DFT results

- SiH2F2* -> SiH2F* + F* on IrSi(011) with Si termination, in the b < a < c setting: harmonic transition-state theory on RPBE//rev-vdW-DF2 (remark: the path may rise further; only an estimate, as no saddle converged; the reactant is unbound in this method, so this means little) log₁₀ of the forward rate constant kf (s⁻¹) at 200 °C 3.4, log₁₀ of the forward rate constant kf (s⁻¹) at 300 °C 4.8, log₁₀ of the forward rate constant kf (s⁻¹) at 400 °C 5.8
- reaction Ru(C6H6)(chd)* → Ru(cyclo[CCHCHCHCHCH])(chd)* + H* on Ru(0001), chd: 1,3-cyclohexadiene: harmonic transition-state theory on rev-vdW-DF2 (remark: this method missed its lab check on barriers) log₁₀ of the forward rate constant kf (s⁻¹) at 200 °C 6.7, log₁₀ of the forward rate constant kf (s⁻¹) at 300 °C 7.8, log₁₀ of the forward rate constant kf (s⁻¹) at 400 °C 8.6, common logarithm of the rate constant of the back reaction in s⁻¹ per site, at 300 °C and unit coverages -14.5, log10 of the reactive sticking coefficient at 300 °C 0.0